{"formula": "orthorhombic InAlO₃ (indium aluminum oxide)", "sg": "Pna2₁, No. 33", "case": "(120) face", "xc": "DFT-r2SCAN", "surface energy γ [J/m2]": 1.4}
{"formula": "Li7VAs4", "sg": "C2/c", "case": "(10-1) surface", "xc": "r2SCAN+rVV10", "surface energy γ [J/m2]": 0.7}
{"formula": "tetragonal LiCuBeSnS₄", "sg": "I4̄, No. 82", "case": "(100) face", "xc": "DFT-r2SCAN", "surface energy γ [J/m2]": 0.9}
{"formula": "orthorhombic TaPt₂ intermetallic", "sg": "Pnma, No. 62", "case": "(013) face", "xc": "DFT-r2SCAN", "surface energy γ [J/m2]": 2.4}
{"formula": "rhombohedral Ti₂HgBC", "sg": "R3̄m, No. 166", "case": "(0001) face", "xc": "DFT-r2SCAN", "surface energy γ [J/m2]": 1.0}
{"formula": "orthorhombic CsKAl₆O₄N₄", "sg": "C222, No. 21", "case": "(010) face", "xc": "r2SCAN+rVV10", "remark": "may be polar", "surface energy γ [J/m2]": 2.2}
{"formula": "MnFe2Co", "sg": "I4/mmm", "case": "(112) surface", "xc": "DFT-r2SCAN", "surface energy γ [J/m2]": 2.3}
{"formula": "Al2O3", "sg": "P21/c", "case": "(011) surface", "xc": "DFT-r2SCAN", "surface energy γ [J/m2]": 1.6, "experiment": "Al2O3 (phase not stated): mean surface energy 0.905 J/m² (polycrystal)"}
{"formula": "Ca7Cu8NiO16", "sg": "Pmm2", "case": "(001) surface", "xc": "DFT-r2SCAN", "remark": "may be polar", "surface energy γ [J/m2]": 1.2}
{"formula": "triclinic Sc₂TiWN₅H", "sg": "P1, No. 1", "case": "(110) face", "xc": "DFT-r2SCAN", "surface energy γ [J/m2]": 1.3}
{"formula": "monoclinic Ti₆Ga₂Ge₄C₃", "sg": "C2/c, No. 15", "case": "(001) face", "xc": "DFT-r2SCAN", "surface energy γ [J/m2]": 1.5}
{"formula": "rhombohedral Li₃Y₅Te₈ (lithium yttrium telluride)", "sg": "R3̄m, No. 166", "case": "(011̄5) face", "xc": "r2SCAN+rVV10", "surface energy γ [J/m2]": 0.7}
{"formula": "Ta4Ni3Os3Rh2", "sg": "Pm", "case": "(013) surface, no spin", "xc": "DFT-r2SCAN", "surface energy γ [J/m2]": 2.8}
{"formula": "orthorhombic CuZrTiO₅ (copper zirconium titanium oxide)", "sg": "P2₁2₁2₁, No. 19", "case": "(103) face", "xc": "r2SCAN+U+rVV10", "surface energy γ [J/m2]": 1.1}
{"formula": "orthorhombic TiGeSi", "sg": "Cmcm, No. 63", "case": "(111) face", "xc": "DFT-r2SCAN", "surface energy γ [J/m2]": 1.3}
{"formula": "rhombohedral GeSi", "sg": "R3̄m, No. 166", "case": "(011̄2) face", "xc": "DFT-r2SCAN", "surface energy γ [J/m2]": 1.2}